Simulation summary

formula & space group & system & theory & calculated band gap [eV] \\
\hline
FePd$_{8}$Cu$_{2}$ intermetallic & C2/m & -2% (001) biaxial strain & HSE & 0.00 \\